Calculated properties

[PBEsol] P42/nmc tetragonal HfO₂, Co on 3.12% of cation sites, compensating O vacancies on 1.56% of O sites, fully relaxed, single Hf₃₁CoO₆₃ SQS (remark: the same calculation in r2SCAN+rVV10 missed its lab check; the tetragonal cell is distorted, and is tetragonal only on average; the cell is held, and may deform if free; linear only in small fields; functionals disagree widely): mean static relative permittivity at constant strain = 107.7, lowest principal static dielectric constant at constant strain = 20.2, ε_2^S (static, ε_1^S ≤ ε_2^S ≤ ε_3^S, principal values) = 93.7, largest principal static relative permittivity ε^S = 209.1
[r2SCAN] polar orthorhombic (Pca21) Hf0.5Zr0.5O2 with uncompensated vacancies on 3.12% of the O sites, stress-free, one quasi-random Hf16Zr16O62 cell (remark: not checked against measurements): a-axis lattice parameter = 5.261 angstrom, b-axis length = 5.052 angstrom, lattice parameter c = 5.060 angstrom
[PBEsol] isolated Cu adatom on Cu(100) with 0.25 ML of Mn substituted into the surface layer (remark: the added element's arrangement is assumed): d_TS(ad–Cu), shortest, lowest-barrier hop = 2.27 angstrom, adatom z coordinate at the saddle point of the easiest hop, with the clean surface's topmost atom at z = 0 = 1.79 angstrom, Bader charge at the transition state of the lowest-barrier hop = -0.11 e, absolute Hirshfeld spin moment of the adatom at the saddle point of the easiest hop = 0.09 μB
[r²SCAN+rVV10] perovskite (SrTiO₃)_8 containing 1 Sr-site La and 1 Ti-site Sc, one quasi-random cell, stress-free, space group R3, pseudocubic axes a ≤ b ≤ c (remark: not checked against measurements): cell length a = 3.919 angstrom, cell length b = 3.919 angstrom, c = 3.919 angstrom, volume per f.u. = 60.17 Å^3, mean metal–anion–metal bridging angle between octahedra = 167.7 degrees, maximum angular distortion of the unit cell from 90° = 0.1 degrees
[r²SCAN-D4//ωB97X-D3(BJ)] reaction Ga(SH)(g) → Ga(g) + SH(g) (remark: not checked against measurements): 0 K bond dissociation energy = 3.56 eV
[r2SCAN] amorphous InGaZnO4, In atom (bonded to 4 O and 1 H; to 5 O without the defect; 1.82 Å from the defect) at an O vacancy holding two H (charge 0; as two H on metals; the missing O was bonded to 2 In, 1 Ga and 1 Zn; nearest metals In at 2.1 Å, Zn at 2.2 Å, Ga at 2.3 Å, In at 2.6 Å and Zn at 3.0 Å) (remark: such values missed their lab check, which had only other elements; a learned potential made the glass): indium-115 quadrupolar coupling C_Q = -170 MHz, quadrupole asymmetry parameter η = 0.67
[RPBE//rev-vdW-DF2] adsorbed SiCl₂CH₃ on the Si termination of C49-TiSi₂(021) (indexed with a < c < b) (remark: the same calculation in rev-vdW-DF2 missed its lab check): formation energy relative to CH₄(g), SiH₄(g), HCl(g) and H₂(g) = -1.22 eV
[r²SCAN on r²SCAN+rVV10 geometries] clean NiAl(110) slab, surface Ni atom (bonded to 6 Al and 3 Ni, and to S of the adsorbate; 0.1 Å below the adsorbate-free surface's top heavy atom; one of 2 alike) beside adsorbed atomic S, adsorbate coverage of 1.08 per nm²: ground-state partial charge on Ni from Bader analysis = -1.35 e, Bader charge of Ni with the core hole (hole charge included) = -0.64 e
[PBEsol on rescaled r²SCAN geometries] cubic Rh (space group Fm3̄m), free-standing (100) slab, 0.76 nm thick,, 4 atomic layers thick, top surface covered by an ordered oxygen overlayer at 6.9 atoms nm⁻² (remark: not checked against measurements): energy of adsorption per oxygen atom from 1/2 O₂, negative when bound, neglecting zero-point vibrations = -2.20 eV
[PBEsol] hexagonal Co (space group P6₃/mmc), cleavage along a (0001) plane decorated with H interstitials, Γ_H = 9.56 nm⁻² (1 per 2 primitive 2D cells), cell charge q = 0, cleaved between atomic planes spaced by 1.98 Å: cohesive stress at a rigid separation of 0.25 Å = 26.9 GPa, cohesive stress at a rigid separation of 0.45 Å = 32.9 GPa, cohesive stress at a rigid separation of 0.5 Å = 33.0 GPa, cohesive stress at a rigid separation of 0.65 Å = 31.6 GPa, cohesive stress at a rigid separation of 0.9 Å = 26.2 GPa, cohesive stress at a rigid separation of 1.4 Å = 14.1 GPa
[DLPNO-CCSD(T)/CBS//B3LYP-D4 plus ωB97M-V/SMD solvation with no outer waters and a literature proton hydration energy] reaction [Te(OH)₆](aq) ⇌ [TeO(OH)₅]⁻(aq) + H⁺(aq) (remark: the same calculation in ωB97M-V/SMD missed its lab check; the method's mean absolute error on like measurements is 4.4 log units): −log K_a at 25 °C = 8.9
[HSE06-D3//r²SCAN+rVV10] adsorption structure of WF₆ on bare, non-hydroxylated α-MoO₃(010), coverage 0.77 × 10¹⁴ cm⁻², molecular state (remark: not checked against measurements): electronic adsorption energy ΔE_ads, exothermic negative = -0.37 eV